{"compound": "intermetallic FeRh3Zn2", "space_group": "#123", "method": "DFT-r2SCAN", "σ_abs/V for a small spherical nanoparticle in water at λ = 400–700 nm [μm²/μm³]": 13, "σ_abs/V for a small spherical nanoparticle in water at λ = 700–1350 nm [μm²/μm³]": 5.3}